Calculated properties

Q: What does DD-RSH-CAM give for an Asᵢ center in B4 C1 [Cm]?
A: The distance between As and its nearest neighbor B in the -1 charge state is 1.88 Å and the distance between As and its nearest neighbor B in the -3 charge state is 1.91 Å.